Computed values

The 24 In atoms in glassy InGaZnO₄ (pristine structure from quench run 1) was studied in r²SCAN with semicore states (remark: such values missed their lab check, which had only other elements; a learned potential made the glass), where its mean absolute ¹¹⁵In quadrupolar coupling constant C_Q over all sites equals 236 MHz, its average absolute nuclear quadrupole coupling constant (C_Q) of ¹¹⁵In for the 16 sites with 5-fold oxygen coordination equals 260 MHz and its average absolute nuclear quadrupole coupling constant (C_Q) of ¹¹⁵In for the 8 sites with 6-fold oxygen coordination equals 188 MHz.
Within PBEsol (partly with r²SCAN force constants) + T-matrix and Boltzmann transport, interstitial Fe in wurtzite AlN (P63mc) (charge +2, no free-carrier scattering, 1e20 defects/cm³, averaged over directions) (remark: the same calculation in r2SCAN missed its lab check on dopants that give free carriers; the defect's scattering is probably a little low) is found to have a κ_lat(200 K) of 225 W/(m·K), a κ_lat(400 K) of 120 W/(m·K) and a κ_lat(600 K) of 83.8 W/(m·K).
Within r²SCAN+rVV10 on rescaled PBEsol geometries, the step edge parallel to [0001] between (10-10) terraces of Ru (#194) (single-height step modelled by the stepped (2-1-10) surface without reconstruction, terraces 4.0 Å across ending in two closely spaced planes, edge termination most favoured by PBEsol, whose most undercoordinated atom is 7-coordinate Ru) (remark: this method missed its lab check; run without spin, though a magnetic state lies lower) is found to have a step formation energy E_step per unit cell along the step of 1173 meV and a step energy per unit length of 275.7 meV/Å.
Within LAK, Nb₅Se₄ (#87) (crystal structure from r2SCAN) is found to have a ballistic conductance per unit area across the (001) plane of 0.446 ×10¹⁵ S/m², a ballistic conductance per unit area across the (100) plane of 0.314 ×10¹⁵ S/m², a ballistic conductance per unit area across the (110) plane of 0.306 ×10¹⁵ S/m², a ballistic conductance per unit area across the (101) plane of 0.439 ×10¹⁵ S/m² and a ballistic conductance per unit area across the (111) plane of 0.427 ×10¹⁵ S/m².
Within HISS, the (Mg(Si) + Hᵢ) complex in α-quartz SiO₂ (spin magnetic moments of 1 and 0 μB in charge states +2 and +1, respectively) (remark: it has rearranged away from the named sites; the same atoms are lower as another defect; such barriers missed their lab check, and real ones can be far lower) is found to have a classical hole trapping barrier from configuration-coordinate potential energy curves, defect charge +1 before capture of 0.05 eV and a Marcus activation energy for hole capture by the defect in charge state +1 of 0.06 eV.
Within r²SCAN+rVV10, a slab model of the orthorhombic Pca21 HfO₂ (110) surface (free-standing, 8 cation layers) (polar axis: c, adsorbates: none) (remark: not checked against measurements) is found to have a mean bond length of surface oxygen with 2 cation neighbours of 2.00 Å, a mean Bader charge of 2-coordinate oxygen at the surface of -1.26 e, a mean bond length of surface oxygen with 3 cation neighbours of 2.10 Å and a mean Bader charge of 3-coordinate oxygen at the surface of -1.31 e.
MoCl4 adsorbed on Mo(110) precovered with 23.2 B per nm² (1.12 nm² cell) was studied in optB88-vdW//rev-vdW-DF2 (remark: the same calculation in rev-vdW-DF2 missed its lab check on clean surfaces; an adsorbed state may be short-lived; it may split as it lands), where its shift in adsorption energy vs. the clean surface (positive if weaker) equals 2.01 eV.
Within rev-vdW-DF2//r²SCAN+rVV10, the reaction Al(HCOO)* + 2 F* → Al vacancy + AlF2(HCOO)(g) at a top Al atom (originally bonded to 3 O and 3 F) on fluorinated α-Al2O3(0001), with 15.3 F per nm² (1.37 nm² cell) (remark: not checked against measurements) is found to have a desorption energy of the etching product of 3.13 eV.
The removal of one surface atom as SiCl(g) on clean p(2×2)-reconstructed Si(100) surface with asymmetric (buckled) dimers after uptake of 6.8 Cl atoms/nm² (cell area 1.18 nm²) was studied in r²SCAN+rVV10 (remark: not checked against measurements; an upper bound), where its removal energy at the easiest site found, with any ligands taken from the surface equals 6.22 eV.
The reaction butanal → C4H7O* + H* (by C-H scission) on bare C54-phase TiSi₂(001) (A = 1.57 nm², P = 10 Pa) was studied in transition-state theory on optB88-vdW//r²SCAN+rVV10 (remark: r2SCAN+rVV10 missed its lab check on sticking probabilities; other bonds change too; the adsorbed molecule has a nearly broken bond; the slab has a lower form), where its Arrhenius activation energy of the surface reaction starting from the adsorbed state at 250 °C equals 0.65 eV and its log10 of the forward rate constant from the adsorbed state (s⁻¹) at 250 °C equals 6.1.
ZrO₂ (polar orthorhombic Pca2₁) doped with Dy on 18.8% of the cation sublattice and charge-balanced by vacancies on 4.69% of O sites (zero stress, single Zr₂₆Dy₆O₆₁ SQS, single domain, axis 1 ∥ long axis, axis 3 ∥ P (fluorite reference)) was studied in r²SCAN (remark: not checked against measurements; the polar phase is strongly distorted; a more distorted form of the stress-free polar phase is lower), where its d33 equals -0.2 pm/V, its d31 equals 2.2 pm/V, its d32 equals -1.6 pm/V, its d15 equals 4.1 pm/V, its d24 equals 13.1 pm/V and its film piezoelectric modulus d33,f under substrate clamping, along c equals -0.28 pm/V.
The reaction Si-O + H2 → Si-H + H-O of one molecule with one Si-O bond in Si₂N₂O with an amorphous structure (attack on Si bonded to 1 O and 3 N, cleaving one typical 1.64 Å bond to O that bridges 2 Si at 157°) was studied in r²SCAN+rVV10 (remark: this method missed its lab check on reaction energies; a learned potential made the glass), where its Gibbs free energy of reaction at 25 °C with each gas at 1 bar equals 2.37 eV, its Gibbs free energy of reaction at 400 °C with each gas at 1 bar equals 2.84 eV and its Gibbs free energy of reaction at 900 °C with each gas at 1 bar equals 3.47 eV.
Within HSE06 (partly with r²SCAN force constants) + T-matrix, the point defect O(N) in beta-Si₃N₄ (#176) (N 2c site on the threefold axis, -1 charge state) (remark: not checked against measurements; the defect's scattering is probably a little low; a weak resonance can come from the cell's size; this method makes the pure crystal's conductivity far too high) is found to have a resonance frequency for phonon scattering of 5.4 THz.
Within r²SCAN, slip by 1/2[1-10] on the (111) plane in Ge (#227) (shuffle plane, n-type with a carrier density of 10×10²⁰ cm⁻³) (remark: not checked against measurements) is found to have an unstable SFE with out-of-plane relaxation only of 1171 mJ/m², a u_max/u_slip on the γ-line, with relaxation only perpendicular to the slip plane of 0.5 and a theoretical shear strength from the maximum slope of the γ-surface slip path, with relaxation only perpendicular to the slip plane of 9.39 GPa.
Within scalar-relativistic Hartree-Fock, an isolated O⁰–Tc⁰ atom pair (zero of energy at infinitely separated atoms, lowest electronic state obtained) (remark: not checked against measurements) is found to have an interatomic potential energy U(r) at r = 1 Å of 36.64 eV, an interatomic potential energy U(r) at r = 1.1 Å of 20.50 eV, an interatomic potential energy U(r) at r = 1.2 Å of 11.19 eV, an interatomic potential energy U(r) at r = 1.3 Å of 5.902 eV, an interatomic potential energy U(r) at r = 1.4 Å of 2.491 eV and an interatomic potential energy U(r) at r = 1.5 Å of 0.223 eV.